{"formula": "rhombohedral BiSbAs₂", "sg": "R3m, #160", "case": "under uniaxial strain of +1% in the [1-100] direction", "xc": "rVV10", "density of electronic states g(E) within roughly 0.2 eV on either side of the Fermi level [states/eV per atom]": 0.174, "mean carrier speed at the Fermi energy [10⁵ m/s]": 4.794, "strain energy Es [meV/atom]": 0.532, "uniaxial stress (tension positive) [GPa]": 0.577}